Calculations on AlSn4 (Ccce) with LDA (remark: doubtful: it includes the strain energy of another functional's geometry) yield a formation energy of 0.06 eV/atom.

With GGA-PBEsol, we obtain for BeZn3Se4 (P-43m) a bulk modulus of 68 GPa.

Calculations on the (001) facet of orthorhombic InNiO3 (Pnma) (film 10.2 angstroms in thickness) with HSE yield an ionization energy of 6.44 eV.

With MACE-MPA-0 (machine-learned potential), we obtain for the (10-10) facet of hexagonal TiMnGaC (P6_3mc) (film 5.1 angstroms in thickness) a surface energy of 2.21 J/m2.

With r²SCAN, we obtain for the (100) facet of orthorhombic Rb2PdSSe (Imm2) (film 7.4 angstroms in thickness) a surface energy of 0.69 J/m2.

Calculations on trigonal In6N3PAs2 (P31m) with N12 yield a density of states within about 0.4 eV of the Fermi level of 0.146 states/eV per atom.

Calculations on a neutral I-on-Tl antisite defect (ITl) in a sheet of LaTlI (supercell of 24 atoms) with r²SCAN+D3(BJ)-ATM (remark: doubtful) yield a work function of 4.08 eV.

Calculations on monoclinic Hf4Ta3C7 (C2/m) with LDA+SOC yield a density of states within about 0.4 eV of the Fermi level of 0.260 states/eV per atom.